Computed values

Bi2Sb2Se3Te3 (space group Cm), (010) surface, 4.2 Å film; PBE; mean distance to the nearest neighbour 2.697 Å; distance between the film's outermost nuclei 5.264 Å; shortest distance between two atoms 2.562 Å